Simulation summary

MACE-MPA-0 (machine-learned potential) gives NiAl2 [Fm-3m] a longitudinal acoustic velocity (polycrystalline average) of 6.562 km/s, a speed of sound (shear waves, polycrystal) of 3.546 km/s and a Debye temperature derived from elastic moduli of 475.6 K.
DFT-PBEsol predicts that MnCr₂TeO₈ [No. 65] (remark: not the ground state) has a longitudinal acoustic velocity (polycrystalline average) of 7.601 km/s, a speed of sound (shear waves, polycrystal) of 4.109 km/s and a Debye temperature derived from elastic moduli of 632.6 K.
MACE-MPA-0 (machine-learned potential) gives Ti3Pt [Pm-3n] a longitudinal acoustic velocity (polycrystalline average) of 5.625 km/s, a speed of sound (shear waves, polycrystal) of 2.807 km/s and a Debye temperature derived from elastic moduli of 372.8 K.
PET-OMat-S (machine-learned potential) gives L12 SnNi₃ [No. 221] a longitudinal acoustic velocity (polycrystalline average) of 5.256 km/s, a speed of sound (shear waves, polycrystal) of 2.805 km/s and a Debye temperature derived from elastic moduli of 397.7 K.
SevenNet-0 (machine-learned potential) gives TiNb2V [F-43m] a longitudinal acoustic velocity (polycrystalline average) of 4.859 km/s, a speed of sound (shear waves, polycrystal) of 1.439 km/s and a Debye temperature derived from elastic moduli of 190.7 K.
DFT-PBEsol predicts that Fe2Co5Ge [Pbam] has a longitudinal acoustic velocity (polycrystalline average) of 6.010 km/s, a speed of sound (shear waves, polycrystal) of 3.056 km/s and a Debye temperature derived from elastic moduli of 461.3 K.
DFT-PBEsol predicts that TaMoRh₈ [No. 65] has a longitudinal acoustic velocity (polycrystalline average) of 6.045 km/s, a speed of sound (shear waves, polycrystal) of 3.340 km/s and a Debye temperature derived from elastic moduli of 459.2 K.
MACE-MPA-0 (machine-learned potential) gives double perovskite Ba₂NiMoO₆ a longitudinal acoustic velocity (polycrystalline average) of 5.604 km/s, a speed of sound (shear waves, polycrystal) of 3.127 km/s and a Debye temperature derived from elastic moduli of 432.8 K.